DFT results

Q: What does transition-state theory on optB88-vdW//r²SCAN+rVV10 give for the reaction O-[C5H13O2Si]* + MoCl5 → O-MoCl4* + [C5H13O2Si]Cl at a full inhibitor layer of trimethoxy(propyl)silane (bound by Si(nPr)(OMe)3 + H* → SiC5H13O2* + CH4O; 2.8 per nm²) on amorphous SiO2 with 4.1 OH per nm² (1.45 nm² cell, gas at 10 Pa) (remark: not checked against measurements; an unconfirmed saddle; one patch of a glass that a learned potential made; the slab has a lower form; with estimated vibrations)?
A: The Arrhenius activation energy Ea with the adsorbed state as initial state, T = 400 °C is 2.30 eV, the base-10 logarithm of the unimolecular rate constant from the adsorbed state in s⁻¹ at 400 °C is -5.0 and the base-10 logarithm of the reactive sticking coefficient, 400 °C is -17.6.

Task: estimate the r²SCAN result for monoclinic (P21/c) HfO2 (clamped to the polar phase's (001) plane at +2% biaxial strain, in its own lowest orientation) (remark: not checked against measurements).
Answer: one third of the trace of the static dielectric tensor at fixed strain 17.6, static permittivity normal to the film at fixed strain, with its long axis in the film's plane and its twofold axis in the film's plane 20.2, mean high-frequency relative permittivity 4.54, minimum principal static dielectric constant (clamped, constant strain) 14.8, intermediate principal low-frequency dielectric constant at constant strain, ionic plus electronic 17.9 and greatest principal value of the static relative permittivity tensor at zero strain change 20.2

Task: estimate the ωB97M-V//ωB97X-D3(BJ) result for the gas-phase ion-pair formation e⁻ + GaHMe → GaMe⁺ + H⁻ + e⁻ (remark: not checked against measurements).
Answer: 0 K thermochemical threshold energy 8.61 eV

Task: estimate the r²SCAN with HSE06 band edges result for a calcium-on-gallium substitution (Ca_Ga) in β-gallium oxide (Wyckoff position 4i, 6-fold coordinated by O at 2.00 Å on average, Δμi = 0 for all elements (elemental references)) (remark: not checked against measurements).
Answer: defect formation energy at mid-gap -0.34 eV and q minimizing the formation energy E_f(q) at EF = Eg/2 above the VBM -1 e